Compound & Symmetry & System & Method & Remark & ΔE$_{f}$ [eV] \\
\hline
CdZn$_{6}$Se$_{3}$Te$_{4}$ & R3m, No. 160 & neutral Te antisite on the Se site (Te$_{Se}$) (site 1 of 3), 42-atom supercell, elemental reference states & DFT-PBEsol & doubtful: it relaxed to a cell whose proportions differ from the given one's by over 8% & 0.4 \\
LaY$_{2}$ScP$_{4}$ & P2/m, No. 10 & neutral Sc-site vacancy (V$_{Sc}$), 32-atom supercell, elemental reference states & r2SCAN+SOC & - & 6.9 \\
Fe$_{2}$Pt$_{5}$Ni$_{5}$ & C2/m, No. 12 & neutral Pt-site vacancy (V$_{Pt}$) (next to 8 Ni and 4 Pt), 36-atom supercell, elemental reference states & MACE-MPA-0 (machine-learned potential) & - & 1.5 \\
Li2InAlSe4 & I-42m & neutral In vacancy, 40-atom cell, from the pure elements & PBEsol+D3 & doubtful: it includes the strain energy of another functional's geometry & 4.7 \\
WMoRh$_{2}$Co$_{4}$ & Amm2, No. 38 & neutral Co antisite on the W site (Co$_{W}$), 32-atom supercell, elemental reference states & r2SCAN+rVV10 & doubtful: it includes the strain energy of another functional's geometry & 0.8 \\
TaW3S7Se & Pm & neutral Se-on-W antisite (next to 5 S and 1 Se), 24-atom cell, from the pure elements & r2SCAN+D3(BJ) & - & 6.0 \\
TiAgAl2 & P4mm & neutral Al vacancy (next to 8 Al and 4 Ti), 32-atom cell, from the pure elements & SevenNet-0 (machine-learned potential) & - & 1.3 \\
V$_{6}$MnIn & Pm$\bar{3}$, No. 200 & neutral vanadium-site vacancy (v$_{V}$), 32-atom supercell, elemental reference states & DFT-HSE06 & doubtful: it includes the strain energy of another functional's geometry & 2.6 \\